First-principles data

compound  space group  functional  result
RbZn(SO4)Cl  P21/c  r2SCAN  electron DOS effective mass 0.52 m₀; effective density of states in the conduction band at room temperature 9.5e+18 per cm³; ΔE to next CB 1.31 eV; hole eff. mass 24 m₀; hole DOS mass mdh 21 m₀; valence-band effective DOS at room temperature 2.4e+21 per cm³
Dy11Ni4In9  Cmmm  r2SCAN  dNN(Dy–Ni) 2.73 Å; dNN(Ni–In) 2.94 Å; dNN(Dy–In) 3.12 Å